Simulation summary

Zn2VSe2S2 [No. 5], 1 + 1 superlattice | SCAN | net magnetic moment: 0.14 μB/atom
GeGaBiSe [No. 156] | DFT-LDA (remark: doubtful: it includes the strain energy of another functional's geometry) | formation energy: -0.14 eV/atom